First-principles data

CuAu-type NbIr, substitutional sodium impurity at the niobium site, substituted fraction x = 1/16; DFT (LDA); density of states within about 0.4 eV of the Fermi energy 0.862 states/eV per atom